Calculations on a nanosheet of tetradymite-type Sb2SeTe2 (2L) with hybrid DFT (HSE06) yield an ionization energy of 4.9 eV.

With PBE+D3(BJ), we obtain for ordered Ge1.5Sn0.5SiN4 (space group R-3m, no. 166) (remark: doubtful: it includes the strain energy of another functional's geometry) a heat of formation of -0.3 eV atom⁻¹.

Calculations on LuAP (space group R3c, no. 161) with DFT (r2SCAN) (remark: doubtful: it includes the strain energy of another functional's geometry) yield a heat of formation of -3.5 eV atom⁻¹.

With PBE+D3(BJ), we obtain for a neutral Se vacancy in Se (space group P3121) (27-atom cell) a mean outward displacement of first-shell atoms from the defect site of -0.117 Å and a greatest distance moved by any host atom of 0.151 Å.

With MACE-MPA-0 (machine-learned potential), we obtain for a (110)-oriented surface of VCoSi (space group F-43m, no. 216) (15.3 Å slab) a surface energy per unit area of 2.1 J m-2.

With HSEsol, we obtain for ordered MoSe0.5Te1.5 (space group P3m1, no. 156) a calculated largest energy gap near the Fermi level of 1.010 eV and a calculated HOMO-LUMO gap of 1.010 eV.

Calculations on Ga3BP4 (space group P-43m, no. 215) with DFT-PBEsol yield a heat of formation of -0.3 eV atom⁻¹.

With DFT (r2SCAN), we obtain for La5Sn3I (space group P63/mcm) a density of states within about 0.4 eV of the Fermi energy of 0.784 states/eV per atom.

With r2SCAN+rVV10, we obtain for Sn2Ge6TeSSe6 (space group Cm) (remark: doubtful: it includes the strain energy of another functional's geometry) a heat of formation of -0.2 eV atom⁻¹.

With DFT (LDA), we obtain for a (10-10)-oriented surface of ordered Sn0.5Ge0.5 (space group P6_3mc, no. 186) (film thickness: 11.1 Å, termination: H) a calculated E_g of 0.5 eV.

Calculations on Sr3Cd2InAl6Sb3 (space group P31m) with DFT-PBEsol yield a heat of formation of -0.2 eV atom⁻¹.

Calculations on carbon on the nitrogen site in aluminum nitride (5.56% C doping) with SCAN yield a net spin magnetisation per cell of 1 μB and a highest spin magnetic moment among all atomic sites of 0.315 μB.